MACE-MPA-0 (machine-learned potential) predicts that Pb3ZnHg2Te6 (space group Cmmm) has a K0 of 35 GPa.